Calculated properties

r²SCAN gives LaIrGeSi₂ [#107] a C_abs/V of a small sphere in water (400–700 nm) of 12 μm²/μm³ and a C_abs/V of a small sphere in water (700–1350 nm) of 4.5 μm²/μm³.
r²SCAN gives the francium radium zinc fluoride FrRa₂Zn₂F₉ [#160] a principal EFG component V_zz at the Fr site of 10.2 ×10²¹ V/m² and a Fr-site field-gradient asymmetry parameter of 0.00.
r²SCAN gives intermetallic Ni₄RuGa₅ [#123] a R(450 nm) of 38 %, a R(550 nm) of 47 %, a R(633 nm) of 49 % and a R(650 nm) of 49 %.
r²SCAN + SOC predicts that C₁₃H₁₄O₅ [#4] has a magnitude of the valence-band spin splitting of 0.00 meV and a CB spin splitting of 0.00 meV.
r²SCAN+rVV10 predicts that the indium technetium iodide InTcI₆ [#12] has a ΔE to next VB (same spin) of 0.69 eV.
r²SCAN + SOC gives intermetallic V₄MoFe₃ [#47] a MAE per unit volume of 0.17 MJ/m³, a magnetocrystalline energy of 0.016 meV per magnetic atom, a μ₀H_K of 1.7 T, a dimensionless magnetic hardness (κ) of 1.78, a BH_max limit of 14 kJ/m³ and a spin magnetization μ₀M of 0.26 T.
r²SCAN+rVV10 predicts that intermetallic Cs₂Ag₂Cd [#166] has an unscreened plasma frequency of 3.52 eV, a Fermi velocity v_F (rms) of 6.91 ×10⁵ m/s, a figure of merit ρ_0λ of 29.0 ×10⁻¹⁶ Ω m², a lowest Drude plasma frequency of 1.81 eV, an ω_p,max of 4.12 eV and a ρ_0λ along the best axis of 22.1 ×10⁻¹⁶ Ω m².
HSE06 predicts that SrSn2Cl6·5H2O [C2/c] has a calculated VBM–CBM gap of 4.83 eV.
HSE06 predicts that the barium uranium oxide BaU₄O₁₀ [#139] has a largest absolute integrated magnetization in any U atomic sphere of 1.69 μB.
r²SCAN+rVV10 predicts that the tantalum tungsten selenide TaWSe₄ [#187] has a Re(ε) at 633 nm of 12 and an ε″(633 nm) of 4.0.
r²SCAN predicts that intermetallic W₂RhIr [#25] has a W 5d PDOS per atom integrated over occupied states of 4.9, a band center ε_5d − E_F of occupied W states of -2.87 eV, a Rh 4d PDOS per atom integrated over occupied states of 8.1, a band center ε_4d − E_F of occupied Rh states of -3.26 eV, an Ir 5d PDOS per atom integrated over occupied states of 7.8 and a band center ε_5d − E_F of occupied Ir states of -3.62 eV.
r²SCAN+rVV10 predicts that Zr₃SbS₈ [#166] has an interband contribution to ε_2 at 0.5 eV of 0.00, an interband contribution to ε_2 at 0.75 eV of 0.18, an interband contribution to ε_2 at 1 eV of 0.60, an interband contribution to ε_2 at 1.25 eV of 1.3, an interband contribution to ε_2 at 1.5 eV of 2.0 and an interband contribution to ε_2 at 2 eV of 5.4.
r²SCAN shifted to the HSE06 gap predicts that the uranium neptunium nitride U₂NpN₆ [#12] has a refractive index at 589 nm approximately along c* of 4.34, an index of refraction at 589 nm along a principal axis tilted 10° from a of 4.98 and a refractive index at 589 nm for light polarized along b of 5.31.
r²SCAN gives intermetallic BaLa₂Ni₄Ga₂ [#12] a C_abs/V of a small sphere in water (400–700 nm) of 17 μm²/μm³ and a C_abs/V of a small sphere in water (700–1350 nm) of 5.7 μm²/μm³.
r²SCAN gives intermetallic Ni₂Rh₅ [#139] a d ln M/d ln V of 2.52 and a bulk modulus B of 249 GPa.
r²SCAN+U predicts that the bismuth manganese niobium oxide BiMnNbO₅ [#2] has a B/G of 1.84, a longitudinal sound velocity v_L of 3.77 km/s, a shear sound velocity of 2.12 km/s, an average sound speed v_avg of 2.36 km/s, a Debye temp. of 283 K and a lower limit of lattice thermal conductivity of 0.72 W/mK.
r²SCAN shifted to the HSE06 gap predicts that orthorhombic stannous tungstate has a refractive index n_a at 589 nm of 2.63, a refractive index at 589 nm for light polarized along b of 2.97 and a refractive index along the c axis at 589 nm of 2.66.
r²SCAN+rVV10 gives C₆H₅N₃ [#11] a B/G of 2.71, a longitudinal sound velocity v_L of 3.89 km/s, a shear sound velocity of 1.93 km/s, an average sound speed v_avg of 2.17 km/s, a Debye temp. of 303 K and a lower limit of lattice thermal conductivity of 0.95 W/mK.
r²SCAN+rVV10 gives Ba₄PtSBr₂ [#10] a calculated band gap with SOC of 0.00 eV.
r²SCAN+U gives the barium aluminum molybdenum oxide Ba₂AlMoO₆ [#139] a B/G of 1.81, a longitudinal sound velocity v_L of 6.74 km/s, a shear sound velocity of 3.80 km/s, an average sound speed v_avg of 4.23 km/s, a Debye temp. of 542 K and a lower limit of lattice thermal conductivity of 1.5 W/mK.
r²SCAN gives the potassium thallium rhodium fluoride KTlRhF₆ [#149] a principal EFG component V_zz at the Rh site of -0.68 ×10²¹ V/m², a Rh-site field-gradient asymmetry parameter of 0.00, a principal EFG component V_zz at the F site of 14.2 ×10²¹ V/m² and a F-site field-gradient asymmetry parameter of 0.46.
r²SCAN+rVV10 gives the strontium telluride SrTe₃ [#62] an atomic volume of 37.2 Å3/atom.
r²SCAN shifted to the HSE06 gap gives intermetallic TaFeOsAl [#216] a direct optical absorption coefficient α at λ = 589 nm of 25 per μm and an ideal solar cell efficiency for a 0.5 μm thick absorber with direct absorption only of 23.1 %.
r²SCAN+U+rVV10 gives the potassium thallium titanium chloride KTl₂TiCl₆ [#2] an average titanium spin moment with its induced spin polarisation included of 1 μB.